DFT results

| crystal | space group | system | functional | theoretical VBM–CBM gap [eV] |
|---|---|---|---|---|
| half-Heusler MgCuSb | F-43m | on the lattice of MgRhSb | HISS | 0.00 |
| Ti4Ta4CrMo | P-1 | - | HSE12s | 0.00 |